Compound & Space group & Case & Method & Mean nearest-neighbor separation [angstrom] & Height difference between the highest and lowest nuclei in the film [angstrom] & Minimum atomic pair distance r$_{min}$ [angstrom] \\
\hline
Pb$_2$AlTi$_5$ & No. 140 & (1 0 1) slab, 6.9 Å thick film & DFT-r2SCAN & 2.737 & 5.914 & 2.643 \\
Ga$_2$Ba$_3$ & No. 15 & (1 1 0) slab, 6.1 Å thick film & DFT-r2SCAN & 3.081 & 4.615 & 2.618 \\